| Compound | Space group | Method | Result |
|---|---|---|---|
| ordered Sr0.5Ca0.5Y | P4mm, tetragonal | r²SCAN | n(Y 4d) per atom summed over filled states 2.1; DOS-weighted average of E − EF over occupied Y 4d states -0.72 eV |
| VMnRu2 | Fm-3m | r²SCAN | Js 0.88 T; spin polarisation P(EF) 84 % |
| C9H7CrO3 | P-1 | r²SCAN+rVV10 | n(Cr 3d) per atom summed over filled states 5.1; Cr 3d-band center vs. VBM (occupied states) -1.54 eV; n(H 1s) per atom summed over filled states 0.6; H 1s-band center vs. VBM (occupied states) -5.74 eV; n(C 2p) per atom summed over filled states 2.6; C 2p-band center vs. VBM (occupied states) -5.10 eV |
| SrBa2O3 | Immm, orthorhombic | r²SCAN | electron effective mass 0.52 m_e |
| CoPt7 | Fm-3m | r²SCAN | formation energy from the elements -0.08 eV per atom |
| VMg2Tl3F9 | P-3m1, trigonal | r²SCAN+U | convex hull distance ΔE_hull 7 meV per atom; mass per unit volume 7.02 g/cc; formation energy with SOC -2.888 eV per atom |
| C17H12Cl2N2O2S2 | P-1, triclinic | r²SCAN+rVV10 | n(C 2p) per atom summed over filled states 2.7; C 2p-band center vs. VBM (occupied states) -5.18 eV; n(H 1s) per atom summed over filled states 0.7; H 1s-band center vs. VBM (occupied states) -5.91 eV; n(O 2p) per atom summed over filled states 4.3; O 2p-band center vs. VBM (occupied states) -4.50 eV |
| TaRhSn | F-43m | r²SCAN | shear modulus G 76.4 GPa; Young's modulus (Y) 201 GPa; Poisson's ratio σ 0.31; mass per unit volume 11.5 g/cc; bulk modulus of elasticity 181 GPa; universal anisotropy index A^U 0.03 |